We ran r2SCAN on K₃CuMo₂O₈ in C2/c and found that its cell volume per atom is 16.8 Å³ per atom. When Ba₂PtIrN₂ in P4₂/mmc is calculated with r2SCAN, the cell volume per atom is 20.9 Å³ per atom.